DFT results

Compound, Case, Method, Remark, Result
a-Al2O3, "reaction Al-O + NH3 → Al-NH2 + H-O of one molecule with one Al-O bond, at one 1.83 Å bond picked for a low transition state, with the attacked Al bonded to 5 O, and the leaving O to 3 Al at angles of 118° and 148° to the bond, before the molecule comes", r²SCAN+rVV10, a learned potential made the glass, partial charge of the attacked aluminum from Bader analysis 2.51 e; Bader effective charge of the departing O atom -1.66 e
a-Zr2Al2O7, "reaction Al-O + NH3 → Al-NH2 + H-O of one molecule with one Al-O bond, at one 1.83 Å bond picked for a low transition state, with the attacked Al bonded to 5 O, and the leaving O to 2 Al and 1 Zr at angles of 111° and 127° to the bond, in the product", r²SCAN+rVV10, a learned potential made the glass; other bonds change too; the attacked bond doesn't fully break, partial charge of the attacked aluminum from Bader analysis 2.51 e; Bader effective charge of the departing O atom -1.47 e; QTAIM charge of the molecule's N atom -1.58 e; net atomic charge of the transferred H from Bader analysis 0.63 e